DFT results

Cu2HgSnSeTe3 [Cm, no. 8]
functional: r²SCAN
density of states N(E) averaged over approximately E_F ± 0.4 eV: 0.128 states/eV per atom

Li2NiCuO4 [P2/m, no. 10], platinum at the nickel position (Pt_Ni), on 1 of 4 sublattice sites
functional: HSE06
density of states N(E) averaged over approximately E_F ± 0.4 eV: 0.115 states/eV per atom

Hf4O [C2/c], W substituting for Hf (14-fold site), 1 in 24
functional: r2SCAN+SOC
density of states N(E) averaged over approximately E_F ± 0.4 eV: 0.563 states/eV per atom

Ti2Ni9Sb [P4/mmm, no. 123], neutral boron at an interstitial site (B_i), 48 atoms per supercell
functional: PBEsol
density of states N(E) averaged over approximately E_F ± 0.4 eV: 0.493 states/eV per atom